Calculated properties

Bi2S3 (P63mc, hexagonal), carriers: holes, per-atom: 0.1
functional: r2SCAN meta-GGA
superconducting temperature with 0.1 holes per atom in r2SCAN: 4.6 K
superconducting temperature by anisotropic theory with 0.1 holes per atom in r2SCAN: 5.0 K
electron-phonon coupling λ with 0.1 holes per atom in r2SCAN: 0.73
logarithmic mean energy of the phonons that couple with 0.1 holes per atom in r2SCAN: 11.0 meV

cubic BAs (F-43m), carriers: holes, per-atom: 0.1
functional: r2SCAN meta-GGA
superconducting temperature with 0.1 holes per atom in r2SCAN: 0.9 K
superconducting temperature by anisotropic theory with 0.1 holes per atom in r2SCAN: 0.9 K
electron-phonon coupling λ with 0.1 holes per atom in r2SCAN: 0.36
logarithmic mean energy of the phonons that couple with 0.1 holes per atom in r2SCAN: 48.3 meV

InS (P63/mmc, hexagonal), carriers: holes, per-atom: 0.1
functional: r2SCAN meta-GGA
superconducting temperature with 0.1 holes per atom in r2SCAN: 2.1 K
superconducting temperature by anisotropic theory with 0.1 holes per atom in r2SCAN: 2.2 K
electron-phonon coupling λ with 0.1 holes per atom in r2SCAN: 0.64
logarithmic mean energy of the phonons that couple with 0.1 holes per atom in r2SCAN: 7.2 meV

AsRuSe (Pc, monoclinic), carriers: holes, per-atom: 0.1
functional: r2SCAN meta-GGA
superconducting temperature with 0.1 holes per atom in r2SCAN: 12.2 K
superconducting temperature by anisotropic theory with 0.1 holes per atom in r2SCAN: 12.5 K
electron-phonon coupling λ with 0.1 holes per atom in r2SCAN: 0.95
logarithmic mean energy of the phonons that couple with 0.1 holes per atom in r2SCAN: 16.2 meV